the formation of HCO* and OH* from HCOOH* on molybdenum (110) precovered with PF3 at an areal density of 3.6 × 10¹⁴ cm⁻² (1.12 nm² cell) was studied in RPBE//rev-vdW-DF2, where its barrier height from the adsorbed reactant to the transition state equals 0.19 eV, its Ea,rev (from separately adsorbed products) equals 1.89 eV and its change in apparent activation energy relative to the clean surface, both measured from the gas phase equals -0.02 eV.
interstitial O near the interface of amorphous HfO2 on monolayer MoS2 (0.0 Å into the monolayer MoS2 from interface 2, bonded to 1 Hf + 1 S at charge 0, bonded to 1 Hf + 1 S at charge -2) was studied in TASK (remark: one site in one model; one charge is only metastable; includes a wider rearrangement of the stack; not converged with the cell's size; the same calculation in HSE06 missed its lab check), where its (0/-1) charge transition level above the VBM of monolayer MoS2 equals 1.97 eV, its (0/-2) charge transition level above the VBM of monolayer MoS2 equals 2.03 eV and its (-1/-2) charge transition level above the VBM of monolayer MoS2 equals 2.10 eV.
the reaction Co(iPr-amd)2* + O* → Co(iPr-amd)* + CH3CH(CH3)NC(CH3)(O)NCH(CH3)CH3* on Co(0001) (iPr-amd: N,N'-diisopropylacetamidinate) was studied in optB88-vdW//rev-vdW-DF2 (remark: the same calculation in rev-vdW-DF2 missed its lab check; close to its periodic image, so may depend on the cell's size; the barrier may be too low, as DFT didn't follow the whole path; the barrier may be far too high, as the path may not begin at the reactant's lowest pose; only an estimate, as no saddle converged), where its activation energy Ea (reference: reactants adsorbed separately) equals 2.55 eV.
Within HSE06, the H_i-V_O associate in low quartz (SiO2) (net spin 0 μB at charge +3 and 1 μB at charge +2) (remark: one charge is never the lowest (negative U); the pair isn't bound at some charges; an unsure charge correction; other motions may carry the capture; the carrier changes its orbital on the way; such barriers missed their lab check, and real ones can be far lower) is found to have a Marcus barrier for electron capture in charge state +3 of 0.64 eV.
A Zn atom (bonded to 5 O; 2.92 Å from the defect) at an O vacancy with one H 2.1 Å away (charge -1; as H on metal; the missing O was bonded to 2 In, 1 Ga and 1 Zn; the metals nearest to the vacant site are In at 1.3 Å, In at 2.1 Å, Ga at 2.3 Å, Zn at 2.7 Å and Ga at 3.4 Å) in amorphous InGaZnO4 cooled from the melt at 3 K/ps was studied in r²SCAN (remark: not checked against measurements; a learned potential made the glass; metals trap two of the electrons, and in HSE06 such forms are almost never as stable as charge +1; without the cell's charged background, about 0.2 eV higher per unit of positive charge; with the core hole its sign may differ), where its initial-state ΔBE(Zn 1s) vs. the Zn mean in the defect-free film equals 0.07 eV and its Zn 1s binding energy shift in the initial-state approximation, relative to the same atom without the defect equals 0.17 eV.
Within LAK ΔSCF on r²SCAN geometries, an O atom (neighbours Zn at 1.95 Å (which has 5 O), Zn at 1.97 Å (4 O), Zn at 2.09 Å (4 O), In at 2.12 Å (5 O)) in amorphous In-Ga-Zn oxide (In:Ga:Zn = 1:4:1) (defect-free, quenched sample 4) (remark: not checked against measurements; a learned potential made the glass) is found to have an O 1s XPS binding energy shift vs. the mean over O atoms in the defect-free film of -0.46 eV.
Within r²SCAN ΔSCF on r²SCAN+rVV10 geometries, a surface Ir atom (bonded to 9 Ir, and to Cl of the adsorbate; 0.1 Å above the adsorbate-free surface's top heavy atom; one of 3 alike) beside intact adsorbed GeCl4 on bare (111)-oriented iridium surface (coverage 0.98 per nm²) (remark: its lab check passed, but had no case like this; partly dissociated, with a bond stretched by over 18%; at best metastable, as a reacted form is lower) is found to have an Ir 4f7/2 binding energy (referenced to the Fermi level, calibrated to one measured line) of 60.63 eV, an Ir 4f7/2 binding energy shift relative to the substrate peak of -0.18 eV, an initial-state contribution to the Ir 4f7/2 core-level shift relative to the substrate peak of -0.25 eV and a core-hole screening contribution to the Ir 4f7/2 BE shift relative to the substrate signal of 0.07 eV.
An O atom (neighbours Ga at 1.84 Å (which has 4 O), Zn at 1.88 Å (4 O), Zn at 1.94 Å (3 O); 2.67 Å from the defect) at an O vacancy holding one H (charge -1; as H on metal; the missing O was bonded to 2 In and 1 Ga; nearest metals Zn at 1.6 Å, Ga at 1.7 Å, In at 2.3 Å, In at 2.5 Å and In at 3.7 Å) in amorphous In-Ga-Zn-O (In:Ga:Zn = 1:2:1) was studied in HSE06 on r²SCAN geometries (remark: such values missed their lab check; a learned potential made the glass; metals trap two of the electrons, and in HSE06 such forms are almost never as stable as charge +1), where its ¹⁷O quadrupole coupling constant (C_Q) equals -5.10 MHz and its quadrupolar asymmetry equals 0.87.
(Ge, Sn) co-doped monoclinic ZrO2 (P21/c) with 6.25% Ge and 6.25% Sn on the cation sites (stress-free, one quasi-random Zr28Ge2Sn2O64 cell) was studied in r²SCAN+rVV10 (remark: not checked against measurements), where its Hill bulk modulus, BH equals 204 GPa and its arithmetic mean of the Voigt and Reuss shear moduli equals 83 GPa.
An H atom (neighbours Zn at 1.57 Å (which has 3 O), In at 2.16 Å (5 O); nearest O at 2.81 and 2.98 Å) at an O vacancy holding one H (charge 0; as H on metal; the missing O was bonded to 3 In and 1 Zn; nearest metals In at 1.9 Å, In at 2.4 Å, Zn at 2.5 Å, In at 2.6 Å and Zn at 3.6 Å) in amorphous In-Ga-Zn-O (In:Ga:Zn = 4:2:3) was studied in HSE06 on r²SCAN geometries (remark: a learned potential made the glass; it may ionize in a larger cell; this form is never the stable one in HSE06), where its s contribution to the local spin moment in the PAW sphere equals 0.022 electrons.
Within binary-encounter-Bethe (BEB) theory on G0W0 levels//ωB97X-D3(BJ), gaseous In(C5Me5)Me (name: methyl(pentamethylcyclopentadienyl)indium) (remark: not checked against measurements) is found to have a total electron-impact ionization cross section at 50 eV of 34.7 Å², a total electron-impact ionization cross section at 70 eV of 36.1 Å², a total electron-impact ionization cross section at 100 eV of 34.7 Å², a total electron-impact ionization cross section at 200 eV of 27.3 Å², a total electron-impact ionization cross section at 500 eV of 16.0 Å² and a total electron-impact ionization cross section at 1000 eV of 9.67 Å².
The Mg_Hf-F_O associate in HfZrO4 [Pc, No. 7] (polar orthorhombic phase, Hf and Zr in alternate (001) planes, charge 0, spin 1/2, on the O site with 1 Hf and 2 Zr at a mean 2.11 Å, about C1 symmetry, nucleus: Mg with 6 O at 2.09 to 2.34 Å and 1 F at 2.28 Å, part of the defect, 2.1 Å from the atom with the most spin) was studied in DD-PBE0 on HSE06 geometries (remark: this charge is never the stable one), where its ²⁵Mg NQCC equals 8.68 MHz and its atomic spin population (Voronoi partitioning) equals -0.005 electrons.
Within r²SCAN+rVV10, the reaction Ge-Ge + HF → Ge-F + H-Ge of one molecule with one Ge-Ge bond in GeSe (amorphous) (at one 2.5 Å bond picked as typical, with the attacked Ge bonded to 2 Se and 2 Ge, and the leaving Ge to 2 Se and 2 Ge at angles of 92°, 99° and 144° to the bond, before the molecule comes) (remark: a learned potential made the glass) is found to have a Bader charge on the attacked Ge atom of 0.54 e and a Bader charge on the leaving Ge atom of 0.50 e.
Within r²SCAN, an O atom (bonded to 2 Ga and 1 Zn; 3.26 Å from the defect) at an O vacancy holding two H (charge +2; as one H on metal and a hydroxyl; the missing O was bonded to 2 In and 1 Ga; nearest metals Ga at 1.8 Å, In at 2.1 Å, In at 2.5 Å, Ga at 2.9 Å and Zn at 3.1 Å) in amorphous In-Ga-Zn-O (In:Ga:Zn = 2:3:1) (remark: not checked against measurements; a learned potential made the glass; without the cell's charged background, about 0.2 eV higher per unit of positive charge; with the core hole its sign may differ) is found to have an initial-state ΔBE(O 1s) vs. the O mean in the defect-free film of 0.19 eV and an O 1s binding energy shift in the initial-state approximation, relative to the same atom without the defect of 0.15 eV.
Ag at the Σ7 (321)[-111] symmetric tilt grain boundary in fcc Rh (most stable site, one solute atom per 0.81 nm²) was studied in r²SCAN, where its shortest Ag-Rh distance from the solute equals 2.61 Å, its Bader charge of the silver solute equals 0.06 e and its atomic volume of the Ag solute (Voronoi) equals 15.6 Å³.
Within r²SCAN on HSE06 geometries, the S_O-N_O associate in β-Ga2O3 (charge 0, spin 1/2, on the O site with 3 Ga at a mean 1.91 Å and the O site with 3 Ga at a mean 1.87 Å, about C1 symmetry, nucleus: Ga with 3 O at 1.84 to 1.87 Å and 1 N at 1.89 Å, 1.89 Å from the atom with the most spin) (remark: this charge is never the stable one) is found to have a CQ(⁶⁹Ga) of 15.1 MHz and an atomic spin population (Voronoi partitioning) of -0.002 electrons.
gaseous Al(O2CH)2 (name: bis(formato)aluminium) was studied in binary-encounter-Bethe (BEB) theory on G0W0 levels//ωB97X-D3(BJ) (remark: not checked against measurements), where its total electron-impact ionization cross section at 50 eV equals 11.1 Å², its total electron-impact ionization cross section at 70 eV equals 12.3 Å², its total electron-impact ionization cross section at 100 eV equals 12.4 Å², its total electron-impact ionization cross section at 200 eV equals 10.4 Å², its total electron-impact ionization cross section at 500 eV equals 6.44 Å² and its total electron-impact ionization cross section at 1000 eV equals 3.98 Å².
O at the Σ3 (111)[1-10] symmetric tilt grain boundary of bcc Ta (one solute atom per 0.76 nm²) was studied in GGA-PBEsol (remark: the same calculation in r2SCAN missed its lab check), where its segregation energy at the most stable site, relative to an interstitial site in bulk Ta (negative = favorable segregation) equals -0.61 eV.
the surface reaction TiBr4* → TiBr3* + Br* on the silicon-terminated (111) face of C54-phase TiSi2 at an initial N(CH3)2 coverage of 3.7 per nm² (1.36 nm² cell) was studied in harmonic transition-state theory on optB88-vdW//rev-vdW-DF2 (remark: the same calculation in rev-vdW-DF2 missed its lab check on clean surfaces' barriers; an adsorbed state may be short-lived; the surface itself rearranges; the layer rearranges into a higher form than its reference, and a lower one may exist; the barrier may be far too high, as the top wasn't joined to the reactant; no saddle, as the path falls straight to the products; may be too fast, as any rise to the separated fragments isn't counted), where its lg(k_fwd/s⁻¹) at 200 °C equals -1.8, its lg(k_fwd/s⁻¹) at 300 °C equals 0.5 and its lg(k_fwd/s⁻¹) at 400 °C equals 2.2.
Within HSE06, Ag on Zn's site next to Na on Zn's site in zinc-blende ZnS [F-43m] (in its lowest form at each charge) (remark: not checked against measurements) is found to have a (1-/0) level relative to the valence band maximum of 0.85 eV, a pressure coefficient of ε(0/-1) − EV of -22 meV/GPa and a shift per unit pressure of the (0/-1) trap depth measured from the conduction band edge, EC − ET of 86 meV/GPa.
Within r²SCAN, Cr_Ti in rutile TiO2 [P42/mnm, No. 136] (net spin 1 μB at charge +1 and 2 μB at charge 0) (remark: depends on the cell's size; the host also self-traps holes; from an extrapolated curve; such barriers missed their lab check, and real ones can be far lower) is found to have a classical hole-capture energy barrier from the crossing of the configuration-coordinate curves, initial charge 0 of 0.03 eV and a hole capture barrier from Marcus theory (initial charge state 0) of 0.03 eV.
antipolar orthorhombic (Pbca) ZrO2 (clamped to the polar phase's (101) plane at -1% biaxial strain, in its own lowest orientation) was studied in HSE06 on r²SCAN+rVV10 geometries (remark: not checked against measurements), where its calculated band gap equals 5.50 eV.
The reaction Sc(Me2amd)3* → Sc vacancy + Sc(Me2amd)3(g) (Me2amd = N,N'-dimethylacetamidinate) at a top Sc atom (originally bonded to 6 F) on ScF3(100) at its sixfold site (1.62 nm² cell) was studied in rev-vdW-DF2//r²SCAN+rVV10 (remark: not checked against measurements; a state may be metastable; includes a rearrangement of the surface; the vacancy's form may be peculiar to r2SCAN+rVV10), where its etch product desorption energy equals 3.23 eV.
Within LDA, Mg-doped zincblende AlN (12.5% cation substitution) with charge-compensating vacancies on 4.17% of the N sites (stress-free, one quasi-random Al42Mg6N46 cell) (remark: not checked against measurements) is found to have an energy relative to the wurtzite phase of 76.5 meV per formula unit.